First-principles data

formula & space group & case & theory & nearest-neighbour Ru–S distance, charge state +1 [angstrom] & off-center displacement of Ru (charge state +1) [angstrom] & nearest-neighbour Ru–S distance, charge state 0 [angstrom] & off-center displacement of Ru (charge state 0) [angstrom] & nearest-neighbour Ru–S distance, charge state -1 [angstrom] & off-center displacement of Ru (charge state -1) [angstrom] \\
\hline
3R-MoS$_2$ & R3m & Ru on the Mo site & HSE & 2.33 & 0.14 & 2.30 & 0.27 & 2.31 & 0.28 \\